Mo-doped Ir Σ5 (210)[001] symmetric tilt grain boundary (fcc), substitutional at the most compressed Ir site, one solute per 0.83 nm² by DFT-r2SCAN (remark: this method missed its lab check) → solute binding energy relative to a substitutional site in bulk Ir, negative if bound 0.13 eV